Task: estimate the r2SCAN+rVV10 result for an Ag_Ge center (site 3 of 3) in triclinic CaGe2O5 (sublattice concentration 1/8) (remark: doubtful: it includes the strain energy of another functional's geometry).
Answer: energy of substitution 7.97 eV